Calculated properties

Q: What does r²SCAN+rVV10 give for the etch step H(g) → H (on its neighbour Si), with the surface's Si-Si parted (the first reaction of H• near the Si-Si back bond of (*Si)2(*SiH)SiH) on Si(100)-(2×1), with one H on each dimer atom (1.18 nm² cell)?
A: The ΔE<sub>ZPE</sub> for the reaction, from isolated reactants to product is 0.18 eV.

Task: estimate the r²SCAN+rVV10 result for the reaction O-InMe2* + O → O-InMe(CH2)* + OH (hydrogen abstraction by a radical; following O-H* + InMe3 → O-InMe2* + CH4; the grafted In is bonded to one O and one OH of the surface) on hydroxylated bixbyite In2O3(111), with 3.4 bridging OH per nm² (1.78 nm² cell).
Answer: ZPE(separated products) − ZPE(separated reactants) -0.13 eV

Task: estimate the r²SCAN+rVV10 result for the reaction P-O + NH3 → P-NH2 + H-O of one molecule with one P-O bond in P-doped silica glass (PSG, atomic P/Si = 1/8, Si<sub>32</sub>P<sub>4</sub>O<sub>74</sub> supercell) (one typical site, d(P–O) = 1.57 Å, ∠P–O–Si = 134°, attacked P coordination 4 O, leaving O coordination 1 P + 1 Si) (remark: the glass is a bond-switching model; other bonds change too).
Answer: ZPE(products) − ZPE(free reactant molecule) − ZPE(empty glass) 0.11 eV

Task: estimate the r²SCAN+rVV10 result for the reaction I* + H* → HI(g) (recombinative desorption) at neighbouring atoms of two dimers in one row (Ge-I and Ge-H) on otherwise clean Si(001)-2×1 (2.36 nm² cell) (remark: a state with two lone dangling bonds may have a lower, spin-polarized form).
Answer: ΔZPE of reaction (to separated products) -0.09 eV